First-principles data

GGA-PBEsol run on monoclinic Lu2ScNbO7 in Cm, #8 finished: enthalpy of formation = -3.34 eV per atom
RPA@PBEsol run on Mn4N in Pm-3m (remark: doubtful: it includes the strain energy of another functional's geometry) finished: enthalpy of formation = -0.16 eV per atom; vs experimental value: formation enthalpy = -30.3 kcal/mol (298 K)
PET-MAD-S 1.6 (machine-learned potential) run on cubic Cs2CuRhF6 in Fm-3m, #225 finished: enthalpy of formation = -2.25 eV per atom
GGA-PBEsol run on orthorhombic FeCo3 in Pmmn, #59 (remark: doubtful: the run may have ended in a false, metastable or unconverged electronic or spin state) finished: enthalpy of formation = 0.08 eV per atom
PET-OMAD-S (machine-learned potential) run on rhombohedral K2InAsI6 in R3, #146 finished: enthalpy of formation = -0.88 eV per atom
PET-OMAD-S (machine-learned potential) run on monoclinic Y4SnGeSe2 in P2/m, #10 finished: enthalpy of formation = -1.38 eV per atom
PBEsol+D3 run on orthorhombic SrB2S4 in Cccm, #66 finished: enthalpy of formation = -1.09 eV per atom
RPA@r2SCAN run on tetragonal ZrTi2Mo in P4/mmm, #123 finished: enthalpy of formation = 0.02 eV per atom
MS2 run on Zr2C in P-3m1 (remark: doubtful: it includes the strain energy of another functional's geometry) finished: enthalpy of formation = -0.66 eV per atom
WC run on tetragonal Ta4Ti5 in I4/mmm, #139 (remark: doubtful: it includes the strain energy of another functional's geometry) finished: enthalpy of formation = 0.09 eV per atom
LDA run on monoclinic Ge2H7NS in Cc, #9 (remark: doubtful: it includes the strain energy of another functional's geometry) finished: enthalpy of formation = -0.23 eV per atom
GGA-PBEsol run on tetragonal Hf8W in I4/mmm, #139 finished: enthalpy of formation = 0.14 eV per atom
r²SCAN run on triclinic InAu2Sb in P-1, #2 finished: enthalpy of formation = -0.13 eV per atom
BLYP run on tetragonal V8Ni in I4/mmm, #139 (remark: doubtful: it includes the strain energy of another functional's geometry) finished: enthalpy of formation = -0.05 eV per atom
PET-MAD-S 1.6 (machine-learned potential) run on trigonal ZrTa2SiC4 in P3m1, #156 finished: enthalpy of formation = -0.19 eV per atom
SevenNet-l3i5 (machine-learned potential) run on monoclinic NiAg2CuSn4 in C2/m, #12 finished: enthalpy of formation = -0.06 eV per atom
r²SCAN run on rhombohedral MgSnF6 in R-3, #148 finished: enthalpy of formation = -3.18 eV per atom
MACE-MPA-0 (machine-learned potential) run on rhombohedral AgPSe2 in R-3m, #166 finished: enthalpy of formation = 0.05 eV per atom
LDA run on hexagonal CsY2TlSe4 in P-6m2, #187 (remark: doubtful: it includes the strain energy of another functional's geometry) finished: enthalpy of formation = -1.56 eV per atom
LDA run on orthorhombic LuNiGa2 in Cmcm, #63 (remark: doubtful: it includes the strain energy of another functional's geometry) finished: enthalpy of formation = -0.69 eV per atom
GGA-PBEsol run on monoclinic Mg2CdHgSeTe3 in Pm, #6 finished: enthalpy of formation = -0.59 eV per atom
MACE-MPA-0 (machine-learned potential) run on tetragonal Cs3TaO4 in I-42m, #121 finished: enthalpy of formation = -2.34 eV per atom
HSE run on tetragonal CaCdGa3 in I-4m2, #119 finished: enthalpy of formation = -0.35 eV per atom
r2SCAN+D3(BJ) run on monoclinic Y3ScAl4O12 in Pm, #6 finished: enthalpy of formation = -3.67 eV per atom
optPBE-vdW run on Ru4PtNi in Cm, Cm order with 50% unlike pairs (remark: doubtful: it includes the strain energy of another functional's geometry) finished: enthalpy of formation = 0.09 eV per atom
GGA-PBEsol run on orthorhombic AsInO3 in Pnma, #62 finished: enthalpy of formation = -1.43 eV per atom
HSE run on rhombohedral SrCa2Al4O9 in R32, #155 (remark: doubtful: it includes the strain energy of another functional's geometry) finished: enthalpy of formation = -3.03 eV per atom
LDA run on tetragonal PbZn4S5 in I4/mmm, #139 (remark: doubtful: it includes the strain energy of another functional's geometry) finished: enthalpy of formation = -0.49 eV per atom
HSE run on monoclinic Ag7AuCd2Sb in Cm, #8 (remark: doubtful: it includes the strain energy of another functional's geometry) finished: enthalpy of formation = -0.06 eV per atom
r²SCAN run on BaAu2SiS3Se in C2, C2 order with 50% unlike pairs finished: enthalpy of formation = -0.97 eV per atom
MS1 run on monoclinic Ba2Sr2TiGeS8 in Pm, #6 (remark: doubtful: it includes the strain energy of another functional's geometry) finished: enthalpy of formation = -1.77 eV per atom
r²SCAN run on tetragonal Mn2Ni2Au in P4/mbm, #127 (remark: doubtful: it includes the strain energy of another functional's geometry) finished: enthalpy of formation = -0.13 eV per atom